Within SOGGA, ZnLiKSe2 in I-4m2 is found to have a mh* (harmonic average over directions) of 0.858 m_0, a G_VRH of 16.33 GPa, a Hill Young's modulus EH of 41.35 GPa, an elastic constant C11 of 72.47 GPa and an elastic constant C12 of 9.58 GPa.

Within DFT (PBEsol), Sr4N2ClI in R-3m (remark: doubtful) is found to have a mh* (harmonic average over directions) of 2.346 m_0.

Pb2BeMgP4 in I-4 was studied in PBEsol+D3(BJ) (remark: doubtful: the gap is so narrow that the bands may be inverted), where its mh* (harmonic average over directions) equals 0.102 m_0.

Within DFT (r2SCAN), AgK4Cl5 in R-3m is found to have a mh* (harmonic average over directions) of 2.488 m_0.

Cs2Rb2TlBr5 in C2 was studied in DFT (PBEsol) (remark: doubtful), where its mh* (harmonic average over directions) equals 1.367 m_0.

HfSn2SiO8 in C2/m was studied in DFT (LDA), where its mh* (harmonic average over directions) equals 1.675 m_0.

Within r2SCAN+rVV10, YLuInF7 in Amm2 is found to have a mh* (harmonic average over directions) of 3.685 m_0.

Within DFT (r2SCAN), SnCa6S8 in Fm-3m is found to have a mh* (harmonic average over directions) of 0.586 m_0.

Within MS0, HfTiN2S in I4mm is found to have a mh* (harmonic average over directions) of 0.614 m_0.

Li2RbAsBr6 in R-3 was studied in SCAN+rVV10, where its mh* (harmonic average over directions) equals 2.283 m_0.

WScN3 in R3c was studied in DFT (PBEsol) (remark: doubtful), where its mh* (harmonic average over directions) equals 0.772 m_0.

Zn2SeTe in Pmc21 was studied in DFT (LDA), where its mh* (harmonic average over directions) equals 0.212 m_0.

InMg2AgO4 in I-42m was studied in WC (remark: doubtful), where its mh* (harmonic average over directions) equals 2.160 m_0.

SnCdLi2Te2Se2 in Fmm2 was studied in DFT (PBEsol) (remark: doubtful), where its mh* (harmonic average over directions) equals 0.309 m_0.

Within DFT (r2SCAN), LiScSe2 in P-3m1 is found to have a mh* (harmonic average over directions) of 0.394 m_0.

Al3GaAsP2Sb in Cm was studied in r2SCAN+D3(BJ), where its mh* (harmonic average over directions) equals 0.257 m_0 and its formation energy referenced to the R3m phases of GaAl3P3Sb and GaAl3As3Sb equals 2.593 meV/atom.

Within r2SCAN+D3(BJ), Al3GaTe2SeS in Cm is found to have a mh* (harmonic average over directions) of 0.580 m_0 and a maximum zone-centre vibrational frequency of the computational cell of 454.5 cm-1.

Within DFT (PBEsol), In2SiGeO7 in P21 (remark: doubtful) is found to have a mh* (harmonic average over directions) of 1.769 m_0.

Pd2RbCs3Te2Se2 in P1 was studied in vdW-DF3-opt2, where its mh* (harmonic average over directions) equals 1.065 m_0 and its formation energy referenced to the C2 phases of Cs3RbPd2Te4 and Cs3RbPd2Se4 equals 14.06 meV/atom.

Within DFT (r2SCAN), Mg4AsPN6 in Cm is found to have a mh* (harmonic average over directions) of 1.343 m_0, a maximum zone-centre vibrational frequency of the computational cell of 969.0 cm-1 and a formation energy referenced to the Cmc21 phases of Mg2PN3 and Mg2AsN3 of 6.321 meV/atom.

BaY2O4 in Fd-3m was studied in DFT (r2SCAN), where its mh* (harmonic average over directions) equals 1.432 m_0.

Al3CuP2Se2 in P-4m2 was studied in DFT (r2SCAN), where its mh* (harmonic average over directions) equals 0.669 m_0.

gallium niobate in F-43m was studied in r2SCAN+D3(BJ) (remark: doubtful), where its mh* (harmonic average over directions) equals 3.848 m_0.

Ba2CdO3 in P-3m1 was studied in DFT (r2SCAN), where its mh* (harmonic average over directions) equals 0.973 m_0.